Compound & Symmetry & System & Theory & Result \\
\hline
HfTiSi4 & Amm2 & - & PBEsol & cell parameter a 3.603 Å; b-axis lattice constant 3.591 Å; cell length c 13.91 Å; mass density 6.251 g cm⁻³; average nearest-neighbour interatomic distance 2.525 Å; smallest interatomic separation 2.406 Å \\
baddeleyite-type NbNO & P2₁/c & Cl(O) center, substituted fraction x = 1/8 & PBEsol & cell parameter a 5.064 Å; b-axis lattice constant 5.045 Å; cell length c 5.249 Å; mean distance between the dopant and its 3 nearest neighbours 2.380 Å; volume change per atom 4.040 % \\
Ga₂AlN₂P & Cm & - & PBE & cell parameter a 12.80 Å; b-axis lattice constant 3.400 Å; cell length c 8.143 Å; mass density 4.399 g cm⁻³; average nearest-neighbour interatomic distance 2.021 Å; interaxial angle β in the conventional cell 106.1 degrees \\
Ti₂N₂O & Cc & - & r2SCAN & cell parameter a 8.746 Å; b-axis lattice constant 5.141 Å; cell length c 5.527 Å; mass density 4.431 g cm⁻³; average nearest-neighbour interatomic distance 1.890 Å; interaxial angle β in the conventional cell 122.5 degrees \\
CdZrSb₂ & P3m1 & Cu(Cd) center, dopant: Cu, 11.1% & PBE & cell parameter a 4.750 Å; cell length c 6.124 Å; mean distance between the dopant and its 4 nearest neighbours 2.683 Å; volume change per atom -1.763 % \\
RhPt & R3̄m & - & PBEsol & cell parameter a 2.728 Å; cell length c 13.28 Å \\
K2NiF4-type Sr₂CrO₄ & - & Fe(Cr) center, substituted fraction x = 1/5 & PBEsol & cell parameter a 3.779 Å; cell length c 12.40 Å; mean distance between the dopant and its 6 nearest neighbours 1.917 Å; volume change per atom 0.549 % \\
Zn2CdSb2P4 & P-42m & Cu substituting for Cd, 1 in 4 & PBE & cell parameter a 6.023 Å; cell length c 6.090 Å; mean distance between the dopant and its 4 nearest neighbours 2.552 Å; volume change per atom -1.839 % \\
alpha-TiAu & - & Nb(Ti) center, substituted fraction x = 1/16 & PBE & cell parameter a 3.351 Å; cell length c 6.115 Å; mean distance between the dopant and its 14 nearest neighbours 3.014 Å; volume change per atom 0.266 % \\
CdInAlO₄ & R3m & Ge(Al) center, substituted fraction x = 1/4 & PBEsol & cell parameter a 3.336 Å; cell length c 27.16 Å; mean distance between the dopant and its 5 nearest neighbours 1.882 Å; volume change per atom 1.548 % \\
LuScTi2O7 & C2 & - & PBEsol & cell parameter a 6.452 Å; b-axis lattice constant 9.043 Å; cell length c 5.187 Å; interaxial angle β in the conventional cell 100.3 degrees \\
ordered Sn₀.₁Ge₀.₇Si₀.₂ & Cm & As(Ge) center (site 4 of 7), substituted fraction x = 1/21 & PBEsol & cell parameter a 7.010 Å; b-axis lattice constant 4.047 Å; cell length c 16.68 Å; mean distance between the dopant and its 4 nearest neighbours 2.516 Å; volume change per atom 0.594 % \\
AlB₄N₄P & R3m & Si(B) center (site 4 of 4), substituted fraction x = 1/16 & PBE & cell parameter a 2.819 Å; cell length c 35.59 Å; ⟨dNN⟩ at the dopant site 1.707 Å; volume change per atom 1.797 % \\
HfTi₄VN₆ & P3m1 & O(N) center (site 2 of 6), dopant: O, 16.7% & r2SCAN & cell parameter a 3.038 Å; cell length c 14.78 Å; mean distance between the dopant and its 6 nearest neighbours 2.220 Å; volume change per atom 1.198 % \\
In3Ga3P5As & Cm & - & PBE & cell parameter a 13.53 Å; b-axis lattice constant 4.068 Å; cell length c 11.57 Å; interaxial angle β in the conventional cell 115.3 degrees \\
TiVFe₂ & P4/mmm & with +1% equibiaxial strain applied parallel to (001) & PBEsol & cell parameter a 2.893 Å; cell length c 5.736 Å \\
Be₂MnCo & Fm3̄m & Ni(Co) center, substituted fraction x = 1/8 & PBEsol & cell parameter a 5.250 Å; mean distance between the dopant and its 8 nearest neighbours 2.275 Å; volume change per atom 0.201 % \\
Ba₃HfTi₂O₉ & Pmm2 & Cl(O) center (site 5 of 6), substituted fraction x = 1/18 & r2SCAN & cell parameter a 4.031 Å; b-axis lattice constant 12.07 Å; cell length c 4.425 Å; mean distance between the dopant and its 2 nearest neighbours 2.469 Å; volume change per atom 6.262 % \\
ordered Zr₀.₂₅Ti₀.₇₅O₂ & P2/m & - & PBE & cell parameter a 4.699 Å; b-axis lattice constant 3.056 Å; cell length c 9.415 Å \\
LaYTa₂O₈ & P2 & Cl(O) center (site 1 of 4), dopant: Cl, 12.5% & PBE & cell parameter a 5.508 Å; b-axis lattice constant 6.856 Å; cell length c 5.228 Å; ⟨dNN⟩ at the dopant site 2.498 Å; volume change per atom 17.36 % \\
ordered Si₀.₅Ge₀.₅ & P3m1 & Sb(Si) center (site 3 of 8), substituted fraction x = 1/24 & PBEsol & cell parameter a 3.941 Å; cell length c 25.80 Å; mean distance between the dopant and its 4 nearest neighbours 2.628 Å; volume change per atom 1.313 % \\
HfSnSe₄ & P3̄m1 & Cl(Se) center (next to 3 Hf), substituted fraction x = 1/16 & PBE+D3(BJ) & cell parameter a 3.760 Å; cell length c 12.17 Å; mean distance between the dopant and its 3 nearest neighbours 2.680 Å; volume change per atom -0.861 % \\
TaWS₂Se₂ & P3m1 & Br(Se) center (next to 3 W), substituted fraction x = 1/8 & r2SCAN+rVV10 & cell parameter a 3.314 Å; cell length c 12.52 Å; mean distance between the dopant and its 3 nearest neighbours 2.613 Å; volume change per atom -1.311 % \\
SrCd₂PAs & P4mm & - & r2SCAN & cell parameter a 4.420 Å; cell length c 7.163 Å \\
TiVGe₄ & F222 & - & r2SCAN & cell parameter a 4.920 Å; b-axis lattice constant 8.504 Å; cell length c 8.668 Å; mass density 7.131 g cm⁻³; average nearest-neighbour interatomic distance 2.588 Å; mean nearest-neighbour (NN) distance of vanadium for a coordination number of 10 2.741 Å \\
GaAlAsBi & R3m & Zn(Ga) center, substituted fraction x = 1/7 & PBEsol & cell parameter a 4.200 Å; cell length c 21.12 Å; mean distance between the dopant and its 4 nearest neighbours 2.577 Å; volume change per atom -0.768 % \\
InGaAsSb & P3m1 & Se substituting for Sb, 1 in 9 & PBE & cell parameter a 4.382 Å; cell length c 7.141 Å; mean distance between the dopant and its 4 nearest neighbours 2.713 Å; volume change per atom -0.230 % \\
In2Ga4AlSb7 & R3m & Se substituting for Sb (site 2 of 7), 14.3% Se & PBE & cell parameter a 4.502 Å; cell length c 75.57 Å; mean distance between the dopant and its 4 nearest neighbours 2.691 Å; volume change per atom -0.906 % \\
LaCu2Si2 & I4/mmm & Ge substituting for Si, 1 in 10 & PBEsol & cell parameter a 4.120 Å; cell length c 9.825 Å; mean distance between the dopant and its 5 nearest neighbours 2.473 Å; volume change per atom 0.427 % \\
YGaAl₂N₄ & P4̄2m & Cd(Al) center, substituted fraction x = 1/8 & PBEsol & cell parameter a 4.658 Å; cell length c 4.667 Å; mean distance between the dopant and its 4 nearest neighbours 2.254 Å; volume change per atom 2.273 % \\
ordered Si₀.₅Sn₀.₅ & Pmma & - & PBEsol & cell parameter a 4.156 Å; b-axis lattice constant 4.252 Å; cell length c 6.033 Å \\
W3MoO12 & Pmm2 & - & PBE & cell parameter a 5.348 Å; b-axis lattice constant 10.70 Å; cell length c 4.020 Å \\